First-principles data

rhombohedral CaBi₃Fe₃TiO₁₂ (R3, rhombohedral) was studied in MACE-MPA-0 (machine-learned potential), where its volume equals 12.8 Å³/atom.

Within r2SCAN, monoclinic BaCuSnF₆ (C2, monoclinic) is found to have an onset of strong absorption (10 per μm) of 4.136 eV, a reflectance at 589 nm of 5.938 %, a refractive index at 589 nm of 1.644, an extinction coefficient at 589 nm of 0.004, a refractive index at 193 nm of 1.211 and an extinction coefficient at 193 nm of 0.478.

Within r²SCAN+D3(BJ), tetragonal S (P4₂/mnm, tetragonal) (at 4 GPa) (remark: doubtful) is found to have a density of states within about 0.2 eV of the Fermi level of 0.525 states/eV per atom and a mean Fermi velocity of 5.220 10⁵ m/s.

trigonal TiWMn₄ (P3̄m1, trigonal) was studied in SevenNet-0 (machine-learned potential), where its lowest optical phonon at the zone centre (negative if imaginary) equals 83.25 cm⁻¹.

Within r2SCAN, 2H-AgAlO₂ (+4.5% shear strain between [0001] and [11-20]) is found to have an energy relative to the unstrained cell of 1.298 meV/atom and a shear stress of 0.824 GPa.

Within PBEsol, tetragonal Ni₉AuSn₂ (P4/mmm, tetragonal) is found to have a transverse speed of sound in a polycrystal of 2.636 km/s and an elastic Debye temperature of 381.0 K.

Within PBEsol, monoclinic LaY₂Co₄Pb₂ (C2/m, monoclinic) is found to have a magnetic moment of 0.15 μB/atom.

monoclinic La₄SnPbO₁₀ (P2/m, monoclinic) was studied in r2SCAN, where its volume equals 13.9 Å³/atom.

Within HSE06, wolframite NiWO₄ (-2% biaxial strain in the (010) plane) is found to have an onset of strong absorption (10 per μm) of 4.477 eV, a reflectance at 589 nm of 16.61 %, a refractive index at 589 nm of 2.376, an extinction coefficient at 589 nm of 0.000, a refractive index at 193 nm of 2.313 and an extinction coefficient at 193 nm of 1.361.

When unstrained VAu4 (phase not stated) is measured, the saturation moment per atom is 0.166 μB (4.2 K, at 44 kOe, ordered by annealing under compression). monoclinic VAu₄ (C2/m, monoclinic) (+3.6% shear strain between [010] and [100]) was studied in AM05, where its magnetic moment equals 0.00 μB/atom.

Within PBEsol, V2Al (I4/mmm) is found to have a density of states within about 0.2 eV of the Fermi level of 0.899 states/eV per atom, a mean Fermi velocity of 2.881 10⁵ m/s, a shear modulus (Hill average) of 97.51 GPa, a Young's modulus (Hill average) of 243.0 GPa, an elastic constant C11 of 253.9 GPa and an elastic constant C12 of 138.7 GPa.

Mn5Pt (Pmmm) was studied in SevenNet-l3i5 (machine-learned potential), where its formation energy equals -0.06 eV/atom.

Experiment gives MgSiO3 (phase not stated) a formation enthalpy of -369.89 kcal/mol (298.15 K). Within PBEsol, high-pressure clinoenstatite (MgSiO₃) is found to have a formation energy of -2.91 eV/atom.

monoclinic In₃Al₃As₄Sb₂ (Cm, monoclinic) was studied in r2SCAN, where its formation energy equals -0.37 eV/atom.

LiAlSe2 (Fdd2) was studied in LDA, where its onset of strong absorption (10 per μm) equals 3.793 eV, its reflectance at 589 nm equals 19.27 %, its refractive index at 589 nm equals 2.565, its extinction coefficient at 589 nm equals 0.000, its refractive index at 193 nm equals 2.181 and its extinction coefficient at 193 nm equals 1.971.

tetragonal NpCo₂Ge₂ (I4/mmm, tetragonal) was studied in PBEsol (remark: without LO-TO splitting), where its highest zone-center phonon equals 307 cm-1.